Simulation summary

1. tetragonal ordered Hg0.75Zn0.25Te (I-42m): Boltzmann equation in r²SCAN+rVV10 (remark: without scattering by electrons) ratio of the best direction's lattice thermal conductivity to the worst's at 300 K by the Boltzmann equation in r2SCAN 1.16, lattice thermal conductivity in its worst direction at 300 K by the Boltzmann equation in r2SCAN 0.55 W/(m K), mean lattice thermal conductivity in r2SCAN with dispersion forces at 300 K 0.61 W/(m K)
2. rhombohedral ordered In0.5Al0.5O (R-3m): Boltzmann equation in r²SCAN (remark: without scattering by electrons; metallic, and in good metals electrons carry most of the heat; the lattice part leaves out scattering by electrons, so may be too high) ratio of the best direction's lattice thermal conductivity to the worst's at 300 K by the Boltzmann equation in r2SCAN 1.71, lattice thermal conductivity in its worst direction at 300 K by the Boltzmann equation in r2SCAN 24.84 W/(m K), mean lattice thermal conductivity in r2SCAN at 300 K 36.6 W/(m K)
3. trigonal Bi4Te (P-3m1): Boltzmann equation in r²SCAN+rVV10 (remark: without scattering by electrons; metallic, and in good metals electrons carry most of the heat; the lattice part leaves out scattering by electrons, so may be too high) ratio of the best direction's lattice thermal conductivity to the worst's at 300 K by the Boltzmann equation in r2SCAN 2.89, lattice thermal conductivity in r2SCAN with dispersion forces at 300 K in the worst direction 0.725 W/(m K), mean lattice thermal conductivity at 300 K by the Boltzmann equation in r2SCAN 1.64 W/(m K)
4. tetragonal HgSnAs2 (I-42d): Boltzmann equation in r²SCAN+rVV10 (remark: without scattering by electrons) ratio of the best direction's lattice thermal conductivity to the worst's at 300 K by the Boltzmann equation in r2SCAN 1.02, lattice thermal conductivity in its worst direction at 300 K by the Boltzmann equation in r2SCAN 0.96 W/(m K), mean lattice thermal conductivity at 300 K by the Boltzmann equation in r2SCAN 0.97 W/(m K)
5. monoclinic Th2C2Te (C2/c): Boltzmann equation in r²SCAN (remark: without scattering by electrons; metallic, and in good metals electrons carry most of the heat; the lattice part leaves out scattering by electrons, so may be too high) ratio of the best direction's lattice thermal conductivity to the worst's at 300 K by the Boltzmann equation in r2SCAN 1.27, lattice thermal conductivity in its worst direction at 300 K by the Boltzmann equation in r2SCAN 4.76 W/(m K), mean lattice thermal conductivity in r2SCAN at 300 K 5.58 W/(m K)
6. rhombohedral Y2SiTe (R-3m): Boltzmann equation in r²SCAN (remark: without scattering by electrons; metallic, and in good metals electrons carry most of the heat; the lattice part leaves out scattering by electrons, so may be too high) ratio of the best direction's lattice thermal conductivity to the worst's at 300 K by the Boltzmann equation in r2SCAN 1.07, lattice thermal conductivity in its worst direction at 300 K by the Boltzmann equation in r2SCAN 12.70 W/(m K), mean lattice thermal conductivity in r2SCAN at 300 K 13.0 W/(m K)
7. InSiSb (Imm2): Boltzmann equation in r²SCAN+rVV10 (remark: without scattering by electrons) ratio of the best direction's lattice thermal conductivity to the worst's at 300 K by the Boltzmann equation in r2SCAN 1.75, lattice thermal conductivity in its worst direction at 300 K by the Boltzmann equation in r2SCAN 8.28 W/(m K), mean lattice thermal conductivity in r2SCAN with dispersion forces at 300 K 10.9 W/(m K)
8. rhombohedral Y3RuO6 (R-3): Boltzmann equation in r²SCAN (remark: without scattering by spins) ratio of the best direction's lattice thermal conductivity to the worst's at 300 K by the Boltzmann equation in r2SCAN 1.34, lattice thermal conductivity in its worst direction at 300 K by the Boltzmann equation in r2SCAN 6.23 W/(m K), mean lattice thermal conductivity at 300 K by the Boltzmann equation in r2SCAN 7.64 W/(m K)
9. tetragonal Cu3Ga3SiTe8 (P-4): Boltzmann equation in r²SCAN ratio of the best direction's lattice thermal conductivity to the worst's at 300 K by the Boltzmann equation in r2SCAN 1.07, lattice thermal conductivity in its worst direction at 300 K by the Boltzmann equation in r2SCAN 6.61 W/(m K), mean width of the phonons, as a share of their frequency, in r2SCAN at 300 K 1.1 %, mean lattice thermal conductivity at 300 K by the Boltzmann equation in r2SCAN 6.76 W/(m K)
10. Cd2Sn2Sb3As (C2): Boltzmann equation in r²SCAN+rVV10 (remark: without scattering by electrons) ratio of the best direction's lattice thermal conductivity to the worst's at 300 K by the Boltzmann equation in r2SCAN 1.09, lattice thermal conductivity in its worst direction at 300 K by the Boltzmann equation in r2SCAN 4.19 W/(m K), mean lattice thermal conductivity in r2SCAN with dispersion forces at 300 K 4.43 W/(m K)
11. orthorhombic Sr2Fe3O3Se2 (Pbam): Boltzmann equation in r²SCAN (remark: without scattering by spins) ratio of the best direction's lattice thermal conductivity to the worst's at 300 K by the Boltzmann equation in r2SCAN 2.75, lattice thermal conductivity in its worst direction at 300 K by the Boltzmann equation in r2SCAN 1.33 W/(m K), mean lattice thermal conductivity in r2SCAN at 300 K 2.33 W/(m K)
12. Mn3FeS6 (R-3): Boltzmann equation in r²SCAN (remark: without scattering by electrons or spins; metallic, and in good metals electrons carry most of the heat; the lattice part leaves out scattering by electrons, so may be too high) ratio of the best direction's lattice thermal conductivity to the worst's at 300 K by the Boltzmann equation in r2SCAN 1.45, lattice thermal conductivity in its worst direction at 300 K by the Boltzmann equation in r2SCAN 1.63 W/(m K), mean lattice thermal conductivity at 300 K by the Boltzmann equation in r2SCAN 2.12 W/(m K)